DFT results

hybrid DFT (HSE06) predicts that Be on Ga's site next to Mn on Ga's site in wurtzite GaN (P63mc) (charge -1, spin 2, about Cs symmetry, nucleus: Be with 4 N at 1.82 to 1.83 Å, part of the defect, 3.13 Å from the atom with the most spin) has a ⁹Be isotropic hyperfine interaction constant a of -0.87 MHz, an axial component b of the beryllium-9 hyperfine tensor (A∥ = A_iso + 2b) of -0.35 MHz, a ⁹Be nuclear quadrupolar coupling constant C_Q of 0.11 MHz, a site spin magnetisation (Voronoi-cell integration) of 0.012 electrons, a net s-electron spin within the atom's projector augmented-wave sphere of 0.002 electrons and an integrated p spin density inside the atomic PAW sphere of 0.007 electrons. DD-PBE0 on HSE06 geometries predicts that substitutional Be complexed with substitutional Be (BeC–BeC) in carbon (Fd-3m, #227) (charge 0, spin 1, about C3v symmetry, nucleus: Be with 3 C at 1.77 Å and 1 Be at 1.86 Å, part of the defect, 1.77 Å from the atom with the most spin) has a ⁹Be isotropic hyperfine interaction constant a of 6.70 MHz, an axial component b of the beryllium-9 hyperfine tensor (A∥ = A_iso + 2b) of 1.07 MHz, a ⁹Be nuclear quadrupolar coupling constant C_Q of 0.45 MHz and a site spin magnetisation (Voronoi-cell integration) of 0.139 electrons.